Simulation summary

At the r2SCAN+rVV10 level, ZrO₂ (polar orthorhombic, No. 29) doped with La on 6.25% of cation sites and Cl on 3.12% of anion sites (no applied stress, one SQS realization with cell contents Zr₃₀La₂O₆₂Cl₂) shows a mean Bader charge on La atoms of 2.16 e, a mean Bader charge on Zr atoms of 2.68 e, a mean Bader charge on O atoms of -1.34 e and a mean Bader charge on Cl atoms of -0.70 e.